Calculated properties

According to TASK, O-deficient site (V_O) with added S close to the a-Al$_{2}$O$_{3}$/a-InGaZnO$_{4}$ interface (1.2 Å into the amorphous Al2O3 from interface 1) (remark: one site in one model; a metastable level in HSE06; the glass itself may hold the carrier; the same calculation in HSE06 missed its lab check) has a transition level above valence band of amorphous InGaZnO4 (+2/+1) of 0.29 eV.
According to RPBE//r2SCAN+rVV10, the etch step *CuBr + *Br → CuBr2(g) (the Cu is an adatom, and takes Br from the terrace) on Cu(100) with a terrace Br density of 3.9 per nm² (1.01 nm² cell) (remark: not checked against measurements; the open-shell product is less sure) has a reaction energy (to the separated products) of 1.76 eV and a desorption energy of the gaseous product of 1.99 eV.
According to CCSD(T)//ωB97X-D3(BJ), dissociative electron attachment to gas-phase YCl$_{3}$(C$_{2}$H$_{4}$) producing YCl$_{3}$⁻ and C$_{2}$H$_{4}$ (remark: not checked against measurements) has a thermochemical threshold energy at 0 K of -0.74 eV.
According to optB88-vdW//rev-vdW-DF2, Al(iPr-amd)(CH3)2 adsorbed on Al-terminated θ-CuAl2(001) (iPr-amd: N,N'-diisopropylacetamidinate) (remark: the same calculation in rev-vdW-DF2 missed its lab check) has an adsorption energy (negative if bound) of -1.17 eV and a formation energy (against Al(s), CH4(g), NH3(g) and H2(g)) of 5.19 eV.
At the optB88-vdW//rev-vdW-DF2 level, *CCHCHCHCHCC → *CCHCHCCHCC + *H over Mo(110) (remark: not checked against measurements) shows a reaction energy (each species adsorbed separately) of -0.27 eV.
According to r2SCAN ΔSCF, O on Se's site next to P on Se's site in 2H-WSe2 (space group P63/mmc) (2H polytype, at the measured lattice, charge -1, atom: P with 3 W at 2.44 Å and 1 O at 2.81 Å, part of the defect) (remark: such values missed their lab check, which had only other elements) has a core-level P 2p binding-energy shift (relative to P on Se's site at charge -1) of 0.04 eV, an initial-state part of the P 2p shift (relative to P on Se's site at charge -1) of 0.04 eV and a final-state (screening) part of the P 2p shift (relative to P on Se's site at charge -1) of 0.00 eV.
According to HSE06 on r2SCAN+rVV10 geometries, hexagonal AlN (layered, sheets fixed flat) with an average La cation-site occupancy of 8.33% and the dopants in successively filled adjacent layers perpendicular to c (stress-free, Al44La4N48 cell) (remark: not checked against measurements) has an energy relative to the wurtzite phase of 298.9 meV per formula unit.
At the a mean-field microkinetic model on optB88-vdW//rev-vdW-DF2 (worse than guessing on published processes) level, thermal-mode ALD of TaSi$_{2}$, step 1 TaF$_{5}$, step 2 SiH$_{3}$Cl, on the Si-terminated TaSi$_{2}$(10-12) growth surface (doses: 10 Pa for 2 s then 100 Pa for 10 s, with 5 s purges) (remark: this model missed its lab check; some by-products' volatility is assumed; saturation is unsure, as dense layers rebuild the surface; self-limited growth) shows a net Si growth per cycle (200 °C) of 12 atoms/nm² and a net Ta growth per cycle (200 °C) of 6.0 atoms/nm².
According to r2SCAN meta-GGA, the intrinsic stacking fault on (111) in Ge (space group Fd-3m) has a fault energy of 77.8 mJ/m² and a fault energy before relaxation of 80.8 mJ/m².
At the LAK ΔSCF on r2SCAN geometries level, a Ga atom (neighbours O at 1.82, 1.87, 1.88 and 1.89 Å; nearest metal Zn at 3.10 Å; 2.37 Å from the defect) at interstitial H (charge +1; as a hydroxyl; nearest metals Ga at 2.4 Å, Zn at 2.5 Å, Ga at 2.7 Å, Ga at 3.4 Å and Zn at 3.5 Å) in low-density amorphous InGaZnO$_{4}$ (5.24 g/cm³) (remark: not checked against measurements; a learned potential made the glass; without the cell's charged background, about 0.2 eV higher per unit of positive charge) shows a core-level Ga 2p binding-energy shift (relative to its element's mean in the defect-free film) of 0.26 eV.
At the optB88-vdW//r2SCAN+rVV10 level, the reaction C6H6 → C6H5* + H* (by C-H scission) on clean Ru(0001) (1.01 nm² cell) (remark: r2SCAN+rVV10 missed its lab check on barriers) shows an activation barrier (from the adsorbed state) of 0.91 eV and a transition-state energy (relative to the separated reactants) of -1.22 eV.
According to r2SCAN meta-GGA, a S$_{C}$-N$_{C}$ pair in C (space group Fd-3m, no. 227) (charge +1, C3v symmetry, atom: the defect's S, with 3 C as neighbours) has an on-site force constant (stiffest axis, with all other atoms held) of 49.0 eV/Å², an on-site force constant (middle axis, with all other atoms held) of 47.8 eV/Å² and an on-site force constant (softest axis, with all other atoms held) of 35.4 eV/Å².
According to ωB97M-V//ωB97X-D3(BJ), gaseous MoOCl(NH2) (name: amidochlorooxomolybdenum) (remark: a ground state's spin is unsure) has a change in the cation's energy on relaxing from the neutral's geometry of -0.45 eV and a change in the anion's energy on relaxing from the neutral's geometry of -0.20 eV.
According to r2SCAN ΔSCF on r2SCAN+rVV10 geometries, a C atom (bonded to 2 H, N and C; one of 2 alike) of intact adsorbed trimethyl(pyrrolidino)silane on bare TiN(100) (coverage 0.86 per nm²) (remark: not checked against measurements; the hole is probably overscreened in this small cell) has a core-level C 1s binding-energy shift (relative to C bonded to 2 H, N and C in gaseous SiMe3(NC4H8), after adding the adsorbate-free surface's work function) of -1.14 eV and a final-state (screening) part of the C 1s shift (relative to C bonded to 2 H, N and C in gaseous SiMe3(NC4H8), after adding the adsorbate-free surface's work function) of -1.97 eV.
At the r2SCAN meta-GGA level, the (111) coherent twin boundary in InP (space group F-43m, no. 216) (a rotation twin) shows an expansion normal to the fault of 0.008 Å and a step in an electron's potential energy across the fault (going towards the cation face) of 0.015 eV.
At the PBE0-D3(BJ)/SMD//B3LYP-D4 level, Zn-O bond cleavage in Zn(OH)(H$_{2}$O)$_{2}$-OZn(OH)(H$_{2}$O)$_{2}$ (a cluster model for In, Ga, Zn or Sn oxides such as IGZO or ITO) by aqueous HCl (3 further explicit waters, etchant at 1 mol/L, its parts already together, a path on which the metal first binds the new group) (remark: this method missed its lab check; the change with temperature is unreliable; the metal has fewer neighbors than in many solids, so may react far more easily than its film; the metal may hold too few waters; ωB97M-V's barriers on metals are below measured ones; forms with a further bridge, which can be much lower, were left out) shows a log10 of the Eyring rate per bond in s⁻¹ (80 °C, 1 mol/L of preassociated etchant) of 6.0.
According to HISS, a vacancy of Si in α-quartz SiO2 (space group P3221) (net spin 1 μB at charge -1 and 0 μB at charge -2, in a metastable form at charge -1) (remark: one charge is never the lowest (negative U); this method missed its lab check) has a transition level above valence band (-1/-2) of 4.71 eV and a transition level below conduction band (-1/-2) of 4.26 eV.
At the B2GP-PLYP-D3(BJ)//ωB97X-D3(BJ) level, gaseous PdCp(OH) (name: (cyclopentadienyl)(hydroxo)palladium) (remark: not checked against measurements) shows an anion vertical detachment energy of 2.42 eV.
According to rev-vdW-DF2, the Si-terminated tetragonal MoSi$_{2}$(112) surface with one Si atom at 0.5 Å depth replaced by P (remark: this method missed its lab check on pure metals) has a substitution energy (P taken from gaseous PH3 minus 3/2 H2, Si returned to solid Si) of -0.75 eV and a segregation energy (from the like site 4.4 Å deep, negative if this site is favored) of -0.43 eV.
According to r2SCAN+rVV10, the reaction C4H10O3P* + H2O → BuPO3H2 + OH* at a full inhibitor layer of butylphosphonic acid (bound by BuPO3H2 + OH* → PC4H10O3* + H2O; 5.4 per nm²) on amorphous Al$_{2}$O$_{3}$ with 7.2 OH/nm² (1.11 nm² cell) (remark: one patch of a glass that a learned potential made; other bonds change too; the reference surface relaxed to a lower form; the slab has a lower form) has a length of the new H-O bond in the product of 1.01 Å and a length of the new O-Al bond in the product of 1.78 Å.
According to LDA on r2SCAN+rVV10 geometries, a proton bound to N at the 180° domain wall on (21-30) in wurtzite AlN (an IDB* with a kink every 2½ cells, whose step moves those kinks, charge +1, one defect per 82 Å² of wall) (remark: not checked against measurements) has a barrier for the same area of wall without the defect of 0.976 eV.
According to rev-vdW-DF2//PBE0-D3(BJ), the gas-phase reaction cyclo[CH2CH2CH2CH2CH2CH2CHCH] → cyclo[CH2CH2CH2CH2CHCHCHCH] + H2 (remark: not checked against measurements) has a reaction enthalpy at 298 K of 75.6 kJ/mol.
At the r2SCAN meta-GGA level, the Si$_{N}$ defect in NZr (space group Fm-3m, no. 225) (rich limits set by the pure elements or spontaneous vacancies, ignoring other compounds) (remark: not checked against measurements) shows a solution energy (Zr-rich, Si from bulk Si) of 2.28 eV and a solution energy (N-rich, Si from bulk Si) of 4.50 eV.
At the r2SCAN meta-GGA level, an O atom (bonded to 1 In, 1 Ga and 2 Zn at 1.94 to 2.29 Å) in a-In–Ga–Zn–O with cation ratio In:Ga:Zn = 2:2:1 (defect-free, quenched sample 4) (remark: such values missed their lab check; a learned potential made the glass) shows a quadrupole coupling C_Q of ¹⁷O of 2.88 MHz and a field-gradient asymmetry η of 0.36.
According to r2SCAN+rVV10, the B$_{i}$ defect in 3R-InSe (remark: this charge state isn't settled) has a distance from the B atom to its nearest neighbour, Se (charge +3) of 1.99 Å, a distance from the B atom to its nearest neighbour, Se (charge +1) of 1.96 Å, a distance from the B atom to its nearest neighbour, Se (charge 0) of 1.84 Å and a distance from the B atom to its nearest neighbour, Se (charge -1) of 1.88 Å.
According to r2SCAN on r2SCAN+rVV10 geometries, a Ga atom (bonded to 2 C and Cl) of gaseous chlorodimethylgallium (GaMe2Cl) (isolated molecule) has a Bader charge of Ga (ground state) of 1.32 e and a Bader charge of Ga (with the core hole, counting its charge) of 1.60 e.
According to PBEsol + dilute-defect thermodynamics, the Al$_{i}$ defect in AlNi (space group Pm-3m, no. 221) (Al-Al dumbbell on Al's site, oriented about ⟨01-1⟩) (remark: not checked against measurements) has an effective (Arrhenius) formation energy at 300 °C (stoichiometric crystal) of 5.67 eV, an effective (Arrhenius) formation energy at 300 °C (0.2 at.% excess Al) of 5.00 eV and an effective (Arrhenius) formation energy at 300 °C (0.2 at.% excess Ni) of 6.00 eV.
At the transition-state theory on r2SCAN+rVV10 (no better than guessing on published processes) level, the initial uptake of MoCl5 with no inhibitor on amorphous Si3N4 with 4.3 NH2 and 4.3 NH per nm² versus amorphous SiO2 with 4.1 OH per nm² (precursor at 10 Pa) (remark: this method missed its lab check on sticking probabilities; first steps on ideal surfaces, not a film's selectivity; one patch of a glass that a learned potential made; the slab has a lower form; this approach missed its lab check on selectivity; uptake on Si3N4 may be too high; uptake on SiO2 may be too low) shows a log10 of the uptake rate on Si3N4 over that on SiO2 (250 °C) of 1.0, a log10 of the uptake rate on Si3N4 over that on SiO2 (400 °C) of 1.7 and a log10 of the uptake rate on Si3N4 over that on SiO2 (550 °C) of 1.7.
At the r2SCAN+rVV10 level, polar orthorhombic HfO$_{2}$ with Si substituting for 6.25% of the cations ((001) film at 0% biaxial strain, one quasi-random Hf30Si2O64 cell, uniform polarization reversal with the polar and spacer layers swapping roles) shows a volume per cation site (at the transition state) of 33.22 Å³ and a theoretical band gap (at the transition state) of 5.04 eV.
At the rev-vdW-DF2 level, Al$_{3}$Zr$_{5}$ (space group I4/mcm, no. 140) shows an energy of a P63/mcm structure above this one of 0.021 eV/atom.
At the PBEsol + Landauer transport level, the Σ77 (645)[11-2] symmetric tilt grain boundary in CsCl-type RuAl (remark: the same calculation in r2SCAN missed its lab check on pure metals' clean boundaries) shows a specific resistance of 1.15 fΩ m², a mean electron reflection probability of 61.4 % and a Landauer conductance per area of 0.5353 ×10¹⁵ S/m².
According to HSE06 hybrid DFT, the Si$_{O}$ defect in trigonal LiNbO$_{3}$ (with the pure elements as reservoirs) (remark: an unsure finite-size correction; not checked against measurements) has a formation energy with Fermi level in mid gap of -1.97 eV, a most stable charge with Fermi level in mid gap of 6 e and a formation energy with Fermi level at valence band top (charge +6) of -17.66 eV.